Crystal; Space group; Theory; Nearest neighbours (Cu–F) [Å]; Nearest neighbours (Ag–F) [Å]; Nearest neighbours (Bi–F) [Å]
Ag2BiCuF8; P-1; r²SCAN; 1.87; 2.22; 2.30